Calculated properties

With DD-PBE0 on HSE06 geometries, we obtain for interstitial hydrogen complexed with a lanthanum substitutional on zirconium in monoclinic ZrO$_2$ (space group No. 14) (charge -1, spin 1/2, about C1 symmetry, nucleus: Zr with 7 O at 2.09 to 2.27 Å, 3.32 Å from the atom with the most spin) (remark: hardly checked against measurements for such a metal; this charge is never the stable one; the orbital term is left out, and may be large; the isotropic part lacks core polarization) an axial ⁹¹Zr hyperfine coupling b (A∥ = a + 2b) of -5.39 MHz.

With r2SCAN on HSE06 geometries, we obtain for an yttrium substitutional on hafnium complexed with a tantalum substitutional on hafnium in HfZrO$_4$ (space group No. 7) (polar orthorhombic phase, Hf and Zr in alternate (001) planes, charge +1, spin 1/2, about C1 symmetry, nucleus: Zr with 7 O at 2.04 to 2.26 Å, 3.13 Å from the atom with the most spin) (remark: a lower, rearranged state exists; the isotropic part lacks core polarization; in a test radical the isotropic part was over 25% off the all-electron value) an axial ⁹¹Zr hyperfine coupling b (A∥ = a + 2b) of -0.34 MHz.